Formula & Symmetry & System & Theory & Remark & Result \\
\hline
amorphous mixed oxide of indium, gallium and zinc in the atomic proportions 5:1:6 & - & O atom (neighbours Zn at 1.98 Å (which has 5 O), In at 2.01 Å (4 O), In at 2.04 Å (4 O); 3.12 Å from the defect) at an O vacancy holding one H (charge +1; as H on metal; the missing O was bonded to 2 In and 1 Ga; nearest metals Ga at 1.8 Å, In at 2.5 Å, In at 2.5 Å, Zn at 3.2 Å and In at 3.6 Å) & LAK ΔSCF on r²SCAN geometries & not checked against measurements; a learned potential made the glass; without the cell's charged background, about 0.2 eV higher per unit of positive charge & O 1s BE shift vs. mean O BE of the defect-free film 0.80 eV \\
α-cristobalite SiO$_{2}$ (101) with silanol number α$_{OH}$ = 4.9 nm⁻² (single silanols) & - & O atom (in C4H13MoN2O; bonded to H and Mo; accepting 2 H bonds from O) of the adsorbed product of the step O-Mo(NMe2)3* + H2O → O-Mo(NMe2)2(OH)* + HNMe2 (earlier: Mo(NMe2)4 binds at O-H and loses NMe2 as HNMe2), adsorbate coverage of 0.61 per nm² & PBEsol ΔSCF on r²SCAN+rVV10 geometries & not checked against measurements; not fully relaxed in its magnetic state; the product may have lower forms & O 1s XPS peak shift in binding energy, referenced to O with 2 bonded H neighbours in H$_{2}$O vapour -2.31 eV \\
amorphous mixed oxide of indium, gallium and zinc in the atomic proportions 10:1:1 & - & O atom (neighbours In at 2.07 Å (which has 5 O), In at 2.18 Å (6 O), In at 2.18 Å (6 O); 1.93 Å from the defect) at an O vacancy (charge +2; the missing O was bonded to 4 In; nearest metals In at 2.1 Å, In at 2.2 Å, In at 2.5 Å, In at 2.7 Å and In at 3.0 Å) & LAK ΔSCF on r²SCAN geometries & not checked against measurements; a learned potential made the glass; includes a lasting rearrangement of the glass; without the cell's charged background, about 0.2 eV higher per unit of positive charge & O 1s BE shift vs. mean O BE of the defect-free film -0.48 eV \\
amorphous InGaO_x (In/Ga = 1/1) & - & O atom (neighbours Ga at 1.94 Å (which has 4 O), Ga at 1.95 Å (4 O), Ga at 2.17 Å (5 O), In at 2.25 Å (5 O)), pristine, quenched model 8 & LAK ΔSCF on r²SCAN geometries & not checked against measurements; a learned potential made the glass & O 1s BE shift vs. mean O BE of the defect-free film 0.83 eV \\
amorphous InGaO_x (In/Ga = 1/5) & - & O atom (neighbours Ga at 1.88 Å (which has 5 O), Ga at 1.91 Å (4 O), Ga at 2.00 Å (4 O); 2.5 Å from the defect) at interstitial H (charge -1; as H on metal; nearest metals Ga at 1.6 Å, Ga at 2.3 Å, Ga at 2.4 Å, Ga at 2.8 Å and Ga at 3.0 Å) & HSE06 ΔSCF on r²SCAN geometries & not checked against measurements; a learned potential made the glass; usually not the lowest form at this charge; without the cell's charged background, about 0.2 eV higher per unit of positive charge & O 1s BE shift vs. mean O BE of the defect-free film -0.53 eV \\
monoclinic ZrO2 & P21/c & F on O's site next to La on Zr's site, charge 0, on the O site with 3 Zr at 2.05 to 2.16 Å, atom: O with 2 Zr at 1.99 to 2.11 Å and 1 La at 2.25 Å, 2.3 Å from the defect & HSE06 ΔSCF on r²SCAN geometries & such values missed their lab check & O 1s binding energy shift with respect to the corresponding site in the pristine bulk -0.33 eV; O 1s binding energy minus its site-averaged value in the defect-free lattice -0.58 eV \\
cubic Y2O3 & Ia-3 & Hf on Y's site next to interstitial H, charge 0, on the Y site with 6 O at 2.28 Å, atom: O with 1 Hf at 2.14 Å and 3 Y at 2.28 to 2.37 Å, 2.1 Å from the defect & r²SCAN ΔSCF & such values missed their lab check & E$_{B}$(O 1s) − E$_{B}$(O 1s, perfect crystal) 0.36 eV; initial-state contribution to the O 1s core-level shift relative to the perfect crystal 0.36 eV; final-state contribution to the O 1s core-level shift relative to the perfect crystal 0.00 eV \\
InGaZnO$_{4}$ in the amorphous phase & - & O atom (of those within 4 Å) whose 1s level changes most at interstitial H (charge -1) & HSE06 ΔSCF on r²SCAN geometries & not checked against measurements; a learned potential made the glass; without the cell's charged background, about 0.2 eV higher per unit of positive charge; some sites aren't minima in HSE06; some sites include a lasting rearrangement of the glass; most sites probably have a lower form & mean O 1s binding energy of 66 sites minus that of all O atoms in the defect-free film -0.32 eV; XPS binding-energy shift of O 1s from the oxygen average in the defect-free film (lowest value among 66 sites) -1.24 eV; highest O 1s core-level shift among 66 sites, relative to the mean O 1s binding energy of the defect-free film 0.85 eV; O 1s XPS binding energy shift from the oxygen average of the defect-free film, mean of the 4 sites coordinated to 2 Ga and 1 Zn -0.35 eV \\
aminated (001) surface of monoclinic HfO$_{2}$ with 3.8 bridging NH$_{2}$ and 3.8 bridging OH groups per nm² & - & O atom (in C7H5CoO2; bonded to C, and to Hf of the surface) of reacted CoCp(CO)2 (turned into C7H7CoNO2 (with NH2 from the slab, on Hf)), adsorbate coverage of 0.95 per nm² & PBEsol ΔSCF on r²SCAN+rVV10 geometries & not checked against measurements; the surface is metastable, as it has a lower form; other products may be lower & core-level O 1s binding-energy shift (relative to O bonded to C in gaseous CoCp(CO)2) -1.98 eV \\
amorphous GaZnO_x (Ga/Zn = 1/2) & - & O atom (neighbours Zn at 1.89 Å (which has 3 O), Zn at 1.95 Å (5 O), Zn at 1.98 Å (5 O); 3.06 Å from the defect) at interstitial H (charge -1; as H on metal; nearest metals Zn at 1.6 Å, Zn at 1.6 Å, Ga at 3.0 Å, Zn at 3.5 Å and Zn at 3.6 Å) & r²SCAN ΔSCF & not checked against measurements; a learned potential made the glass; usually not the lowest form at this charge; includes a lasting rearrangement of the glass; without the cell's charged background, about 0.2 eV higher per unit of positive charge & O 1s BE shift vs. mean O BE of the defect-free film -1.00 eV \\
amorphous GaZnO_x (Ga/Zn = 2/1) & - & O atom (neighbours Ga at 1.86 Å (which has 4 O), Ga at 1.90 Å (3 O), Ga at 1.92 Å (4 O); 2.38 Å from the defect) at an O vacancy holding one H (charge +1; as H on metal; the missing O was bonded to 2 Ga and 2 Zn; nearest metals Ga at 1.7 Å, Ga at 2.2 Å, Zn at 2.5 Å, Zn at 2.5 Å and Zn at 2.9 Å) & LAK ΔSCF on r²SCAN geometries & not checked against measurements; a learned potential made the glass; without the cell's charged background, about 0.2 eV higher per unit of positive charge & O 1s BE shift vs. mean O BE of the defect-free film 0.38 eV \\
amorphous GaZnO_x (Ga/Zn = 5/1) & - & O atom (neighbours Ga at 1.83 Å (which has 5 O), Ga at 1.84 Å (4 O), Zn at 2.11 Å (5 O)), pristine, quenched model 3 & HSE06 ΔSCF on r²SCAN geometries & not checked against measurements; a learned potential made the glass & O 1s BE shift vs. mean O BE of the defect-free film -0.08 eV \\